Calculated properties

When the Ag₂CaGa(112̄0) surface (R3̄m) (t_film = 11.3 Å) is calculated with PBEsol, the E_vac − E_F is 3.9 eV. We ran HSE06 on the AsBBaIr₂(100) surface (I4mm) (t_film = 9.9 Å) and found that its E_vac − E_F is 3.7 eV.